DFT results

GGA-PBEsol run on ordered W₀.₅Mo₀.₅Si₂ [Cmme] finished: N(E) within ~0.4 eV of E_F = 0.125 states/eV per atom
r2SCAN meta-GGA run on L10 PdPt [P4/mmm] (remark: doubtful) finished: N(E) within ~0.4 eV of E_F = 1.461 states/eV per atom, mixing enthalpy (reference states: Pt and Pd, both in space group Fm3̄m) = -43.11 meV per atom